Calculated properties

Calculations on decohesion at a (111) layer of antimony atoms substituting for silicon in silicon [No. 227] (Γ_Sb = 1.95 nm⁻² (1 per 4 primitive 2D cells), cell charge q = 0, cleaved between atomic planes spaced by 2.36 Å) with r2SCAN yield a rigid separation energy (at a rigid opening of 0.25 Å) of 0.229 J/m², a rigid separation energy (at a rigid opening of 0.45 Å) of 0.580 J/m², a rigid separation energy (at a rigid opening of 0.54 Å) of 0.750 J/m², a rigid separation energy (at a rigid opening of 0.65 Å) of 0.959 J/m², a rigid separation energy (at a rigid opening of 0.9 Å) of 1.404 J/m² and a rigid separation energy (at a rigid opening of 1.4 Å) of 2.109 J/m².